compound  symmetry  case  experimental value  method  remark  result
Cd2ZnO3  #44  Cr_{Zn}  -  r2SCAN with HSE06 band edges  further charges may be stable; Its formation energy is below zero at every Fermi level, so either the crystal takes up this defect in bulk, or a competing phase that would limit it isn't listed  (+2/+3) CTL above the VBM 0.36 eV
HfAgAu6  #12  -  -  r2SCAN  -  Hf-site field-gradient asymmetry parameter 0.68
Gd0.375Bi0.625VO4  #141  chemically disordered alloy  -  r2SCAN  -  net magnetic spin moment μ_spin 0.00 μ_B/atom
chalcopyrite CuGaSe2  -  on the r2SCAN structure  band gap 1.6 eV  G₀W₀@HSE06  -  calculated E_gap 1.70 eV
Li2NiMn2TiO8  #12  -  -  r2SCAN  -  Néel temperature 70 K; magnetic transition temperature from mean-field theory (MFT) 149 K; Curie–Weiss temperature -74 K; total magnon bandwidth W_mag 41 meV; maximum magnon propagation speed 3.1 km/s; lowest spin-wave speed c_min 1.2 km/s
Sr5Ge2Bi  I4/mcm  -  -  r2SCAN  -  shortest Ge–Ge bond length 2.74 Å; minimum strontium–germanium bond distance d_min 3.26 Å; minimum strontium–bismuth bond distance d_min 3.57 Å
Ba10Ag4Au  #166  -  -  r2SCAN  -  spin polarization of the density of states at the Fermi level 12 %
monoclinic CoGe(001)/tetragonal AlGaAs2(001) [zincblende (100)]  -  -  -  r2SCAN+rVV10  this method failed a lab check: work of separation  work of separation per unit area 2.15 J/m²
Bi10Mo3O24  #5  C_{O}, site 4c at 0.18 0.14 0.84  -  r2SCAN with HSE06 band edges  further charges may be stable  ZPL of the conduction-band-to-defect transition (initial charge state -1) 2.01 eV; dFC (electron capture, initial charge state -1) 0.72 eV; mean energy of the phonons coupled to electron capture by a center of charge -1 59 meV; Huang–Rhys factor S (lower bound, electron capture, q = -1) 12.1; classical barrier height Eb for radiationless electron capture at defect charge -1 0.59 eV; photoluminescence peak energy for radiative recombination of a conduction-band electron with the defect in charge state -1 1.30 eV
Ba2FeSnO6  #225  -  -  r2SCAN  -  spin-wave stiffness constant D 240 meV Å²; magnetic exchange stiffness (Aex) 2.9 pJ/m
a-Ge11Sb51Te38  -  -  -  r2SCAN with HSE06's shift  a learned potential made the glass; this method failed a lab check: Tauc gap, between like materials  calculated Eg (Tauc) 0.292 eV
Ca5Bi2As  #62  -  -  r2SCAN+rVV10  -  calculated smallest direct gap 0.79 eV; calculated fundamental gap including spin–orbit effects 0.70 eV
ScMn3Ge2  #194  -  -  r2SCAN+SOC  -  magnetocrystalline anisotropy constant 0.50 MJ/m³; MCA energy 0.10 meV per magnetic atom; magnetocrystalline anisotropy field μ₀H_A 3.8 T; hardness parameter κ 2.39; theoretical maximum energy product 22 kJ/m³
LaPt4Sn2  #140  -  -  r2SCAN  -  electric field gradient Vzz at Pt -11.4 ×10²¹ V/m²; Pt-site field-gradient asymmetry parameter 0.99
VWCoIr  #47  -  -  r2SCAN  -  Ir quadrupolar coupling magnitude 121 MHz; highest NQR transition frequency for Ir 60.6 MHz
BaAuSn  #44  -  -  r2SCAN  -  electric field gradient Vzz at Au 47.6 ×10²¹ V/m²; Au-site field-gradient asymmetry parameter 0.12; Au quadrupolar coupling magnitude 630 MHz; highest NQR transition frequency for Au 316 MHz
Ti2Pt2InSb  #122  conduction electrons  -  HSE06+SOC  -  maximum PF/τ at room temperature 13 ×10¹⁰ W/(m K² s); maximum PF/τ at 600 K 30 ×10¹⁰ W/(m K² s); maximum PF/τ at 900 K 43 ×10¹⁰ W/(m K² s)
Cu2WO4  #2  Nb_{W}, site 2i at 0.35 0.64 0.77, in the growth that favours it most  -  r2SCAN with HSE06 band edges  further charges may be stable  defect formation energy ΔHD,q (q = 0, EF = EV) 0.50 eV; defect formation energy ΔHD,q (q = -1, EF = EV) 1.08 eV
Ca2LaMg2In2  #166  -  -  r2SCAN  -  electric field gradient Vzz at Ca -0.55 ×10²¹ V/m²; Ca-site field-gradient asymmetry parameter 0.00; Ca quadrupolar coupling magnitude 0.541 MHz; highest NQR transition frequency for Ca 0.116 MHz; electric field gradient Vzz at La -0.74 ×10²¹ V/m²; La-site field-gradient asymmetry parameter 0.00
LaPdAs  #194  p-type conduction  -  HSE06+SOC  -  Seebeck coefficient at room temperature and a carrier concentration of 1e+20 cm⁻³ 4 uV/K; Seebeck coefficient at room temperature and a carrier concentration of 1e+21 cm⁻³ 13 uV/K
ScWCr  Imma  -  -  r2SCAN  -  Néel temperature 359 K; magnetic transition temperature from mean-field theory (MFT) 815 K; Curie–Weiss temperature -709 K; total magnon bandwidth W_mag 237 meV; maximum magnon propagation speed 76 km/s
LiBaGe2  Pnma  -  -  HSE06+SOC  -  intrinsic Seebeck coefficient along the a axis at 600 K 9 uV/K
Sc4IrPt5  #12  -  -  r2SCAN  -  electric field gradient Vzz at Ir -26.6 ×10²¹ V/m²; Ir-site field-gradient asymmetry parameter 0.14; Ir quadrupolar coupling magnitude 525 MHz; highest NQR transition frequency for Ir 263 MHz
Rb2YScTe4  #10  Mn_{Sc}, in the growth that favours it most  -  r2SCAN+rVV10 with HSE06 band edges  -  defect formation energy with EF halfway between the VBM and CBM 0.46 eV